First-principles data

formula, space group, system, functional, remark, result
monoclinic HfO2, -, "La–vacancy complex (La_Hf–Va_O), charge +1, on the O site with 3 Hf at 2.04 to 2.14 Å, atom: O with 2 Hf at 1.99 to 2.09 Å and 1 La at 2.21 Å, 2.2 Å from the defect", HSE06 ΔSCF on r²SCAN geometries, such values missed their lab check, O 1s binding energy shift with respect to the corresponding site in the pristine bulk -0.20 eV; O 1s core-level binding energy shift relative to the average over O sites in the perfect crystal -0.45 eV
"ZnF* + * → Zn* + F* on Ru(0001), with * a surface site", -, -, optB88-vdW//rev-vdW-DF2, the same calculation in rev-vdW-DF2 missed its lab check, activation energy (Ea) relative to the adsorbed reactant state 0.33 eV
hydroxylated (-111) face of monoclinic-phase ZrO2 bearing 4.5 bridging OH groups per square nanometer, -, "O atom (in C7H12NOZr; bonded to H and Zr, and to Zr of the surface) of the adsorbed product of the step O-Zr(C5H5)(NMe2)2* + H2O → O-Zr(C5H5)(NMe2)(OH)* + HNMe2 (earlier: ZrCp(NMe2)3 binds at O-H and loses NMe2 as HNMe2), coverage 0.75 per nm²", HSE06 ΔSCF on r²SCAN+rVV10 geometries, "its lab check passed, but had no case like this; the product may have lower forms", O 1s XPS peak position on a binding-energy scale zeroed at the adsorbate-free surface's vacuum level and calibrated with one measured line 536.67 eV; O 1s relative binding energy (substrate line set to zero) 2.03 eV
*CHCHC → *CCHC + *H on Rh(111) predosed with carbon to 4.0 atoms nm⁻², -, 1.01 nm² cell, rev-vdW-DF2, "this method missed its lab check on clean surfaces' barriers; the layer rearranges into a higher form than its reference, and a lower one may exist", "activation energy (Ea) relative to the adsorbed reactant state 0.76 eV; Ea,rev (from separately adsorbed products) 0.47 eV; change in transition-state energy from the clean surface, with both energies relative to the gas 0.63 eV"
gas-phase reaction CHCCHCCHCHO → CHCCCCHCHO + H, -, -, rev-vdW-DF2//PBE0-D3(BJ), not checked against measurements, ΔrH(298 K) 317.2 kJ mol⁻¹
polar orthorhombic HfO2 (space group 29) with cation-site Ca at 6.25% and compensating O vacancies on 3.12% of the O sublattice, -, "stress-free, one quasi-random Hf30Ca2O62 cell", r²SCAN+rVV10, not checked against measurements, cell length a 5.241 Å; b 5.023 Å; c 5.085 Å
Mo(110)-(2×1) with 0.5 ML of O in threefold hollow sites, -, "N atom (bonded to 2 H, and to 2 Mo of the surface) of intact adsorbed NH2, coverage 0.89 per nm²", r²SCAN+rVV10, -, N–H bond length 1.02 Å; d(N–Mo_surf) 2.17 Å; height above the topmost non-hydrogen atom of the adsorbate-free surface 0.5 Å
the gas-phase ion-pair formation e⁻ + SiI(OMe)2 → Si(OMe)2⁺ + I⁻ + e⁻, -, -, PBE0-D3(BJ)//ωB97X-D3(BJ), not checked against measurements, thermochemical onset at 0 K 6.99 eV
AlRh, No. 221, "cleavage along the (111) plane, with a stepped cut in a cell of 4.21 × 7.29 Å", DFT (r2SCAN), not checked against measurements, "relaxed W_sep (two-surface total, lowest-energy r2SCAN geometry found) 4.82 J m-2"
one boron atom incorporated on the nickel sublattice of NiSi at 1.6 Å below the Ni/Si-terminated (010) face, -, "axes b < a < c, B relaxes off the site", r²SCAN+rVV10 on rescaled rev-vdW-DF2 geometries, the same calculation in rev-vdW-DF2 missed its lab check on pure metals, "E_sub (B from BH3(g) − 3/2 H2(g), Ni to FM bulk Ni) 1.29 eV; energy of segregation from the corresponding site 5.0 Å deep to this site (negative if favorable) -0.71 eV"
the gas-phase dissociative ionization e⁻ + SnClBr3 → SnClBr2⁺ + Br + 2 e⁻, -, -, ωB97M-V//ωB97X-D3(BJ), not checked against measurements, thermochemical onset at 0 K 11.29 eV
bare amorphous Al2O3, -, "surface Al atom (bonded to 4 O, and to Cl of the adsorbate; 1.0 Å below the adsorbate-free surface's top heavy atom) beside reacted TiCl4 (split into Cl3Ti (on Al and O) and Cl (on Al)), coverage 0.90 per nm²", HSE06 ΔSCF on r²SCAN+rVV10 geometries, "its lab check passed, but had no case like this; one small patch, and a learned potential made the glass; its calibration, in a metal, may not carry over; other products may be lower", Al 2p3/2 XPS peak position on a binding-energy scale zeroed at the adsorbate-free surface's vacuum level and calibrated with one measured line 80.36 eV
c-Si, -, "As–As complex (As_Si–As_Si), in its lowest form at each charge", HSEsol, -, "relaxation volume in charge state 0 4.7 Å^3; rate of change of formation energy with (001) in-plane biaxial tensile strain at charge 0 -36 meV/%; rate of change of the formation energy with uniaxial-stress tensile strain along [110], q = 0, lowest value over orientations -47 meV/%; rate of change of the formation energy with uniaxial-stress tensile strain along [110], q = 0, highest value over orientations 14 meV/%"
"dried amorphous SiO2 surface with strained, exposed Si and a free OH density of 1.4 nm⁻²", -, "O atom (in C5H7O2; bonded to C, and to Si of the surface; O-C 1.30 Å, O-surface Si 1.74 Å) of reacted acetylacetone (enol) (split into C5H7O2 (on Si) and H (on O)), coverage 0.69 per nm²", PBEsol ΔSCF on r²SCAN+rVV10 geometries, "not checked against measurements; one small patch, and a learned potential made the glass; the surface is metastable, as it has a lower form; other products may be lower", chemical shift ΔEb of the O 1s photoelectron line against C-bonded O in acetylacetone vapour 1.84 eV
amorphous indium gallium oxide with an atomic In:Ga ratio of 2:1, -, "In atom (with a share of the trapped electrons; neighbours O at 2.08, 2.12 and 2.22 Å; nearest metal In at 2.79 Å; 1.71 Å from the defect) at an O vacancy (charge 0; the missing O was bonded to 3 In and 1 Ga; nearest metals In at 1.7 Å, In at 2.0 Å, Ga at 2.2 Å, In at 2.7 Å and Ga at 3.3 Å)", r²SCAN ΔSCF, not checked against measurements; a learned potential made the glass; includes a lasting rearrangement of the glass, indium 3d core-level binding energy minus its mean value in the film without defects -0.12 eV
reaction RuF4(g) + e⁻ → RuF3⁻(g) + F(g), -, -, PBE0-D3(BJ)//ωB97X-D3(BJ), not checked against measurements, thermochemical onset at 0 K 0.67 eV
amorphous In-Zn oxide (In:Zn = 1:3), -, "Zn atom (bonded to 3 O; to 5 O without the defect; 2.44 Å from the defect) at interstitial H (charge -1; as a hydroxyl; nearest metals Zn at 2.3 Å, Zn at 2.4 Å, Zn at 2.5 Å, Zn at 2.7 Å and Zn at 2.9 Å)", LAK on r²SCAN geometries, "such values missed their lab check; a learned potential made the glass; it may ionize in a larger cell; metals trap two of the electrons, and in HSE06 such forms are almost never as stable as charge +1; includes a lasting rearrangement of the glass", electric quadrupole interaction constant C_Q(⁶⁷Zn) 22.2 MHz
Ta2N, P-31m, Co migration by the interstitial mechanism, DFT (r2SCAN), -, Bader charge on Co at the saddle point -0.99 e; transition-state cobalt magnetic moment 0.79 Bohr magnetons; V_rel (saddle point) 12.6 Å^3; minimum Co-Ta distance at the transition state 2.09 Å
reaction of WF6 with SiH2Cl2 to form W(SiHCl2)F5 and HF in the gas phase, -, -, r²SCAN-D4//ωB97X-D3(BJ), not checked against measurements, ΔrH(298 K) 173.4 kJ mol⁻¹
"NH2/NH-terminated amorphous Si3N4 (4.3 NH2/nm², 4.3 NH/nm²)", -, "tetrakis(dimethylamido)hafnium adsorbed on a full inhibitor layer of butanal (bound by butanal → C4H8O*; 0.9 per nm²), 1.16 nm² cell", transition-state theory on optB88-vdW//r²SCAN+rVV10, not checked against measurements; one patch of a glass that a learned potential made; the slab has a lower form; with estimated vibrations, log10 of the molecular desorption rate constant in s⁻¹ at 150 °C 9.9; log10 of the molecular desorption rate constant in s⁻¹ at 250 °C 12.6
amorphous Al2O3 capacitor with W(110) electrodes and 6.2 excess O atoms per nm², -, Al atom (bonded to 4 O at 1.75 to 1.78 Å; 3.0 Å into the amorphous Al2O3 from the electrode's outer plane) in a stack, LAK ΔSCF on r²SCAN geometries, "atoms' shifts narrowly missed their lab check; one small model of the interface; the stack has a lower, rebuilt form; the oxide's binding energies are probably too high", "binding energy of the aluminum 2p core level from the Fermi energy, calibrated using one experimental line 75.49 eV"
bare TiN(100), -, "MoO2Cl2 adsorbed on a full inhibitor layer of HCOOH (bound by HCOOH → CHO2* + ½ H2; 5.6 per nm²), 1.78 nm² cell", optB88-vdW//r²SCAN+rVV10, not checked against measurements, non-dissociative adsorption energy (negative if bound) -0.62 eV
Cu, No. 225, "interstitial C paired with Ta substituting for Cu, 108-site supercell, 1.98 Å apart, sharing 4 host neighbours, C beside 5 Cu", DFT (r2SCAN), -, relaxation volume change ΔV_rel on pairing 0.9 Å^3; greatest distance moved by a host atom 0.17 Å; net Bader charge of tantalum 1.33 e; shortest Ta-Cu interatomic distance 2.56 Å; displacement of Ta from the ideal lattice site 0.13 Å; net Bader charge of carbon -1.15 e
H-occupied O vacancy in amorphous In-Ga oxide with In:Ga = 1:1, -, "charge 0, with H bonded to Ga at 1.61 Å, In at 2.07 Å, and 2.57 Å from the nearest O", DFT (r2SCAN), a learned potential made the glass, Bader charge of the hydrogen atom -0.46 e